Simulation summary

Compound & Space group & Method & Heat of formation [eV per atom] \\
\hline
orthorhombic CoIrGeSi & Pmm2, No. 25 & PET-OMat-S (machine-learned potential) & -0.2 \\